DFT results

Calculations on monoclinic (P21/c) ZrO2 with Ge on 6.25% of the cation sites and Sn on 6.25% of the cation sites (stress-free, one quasi-random Zr28Ge2Sn2O64 cell) with r2SCAN+rVV10 yield a monoclinic angle of 98.4 degrees and a volume per cation site of 34.92 Å³.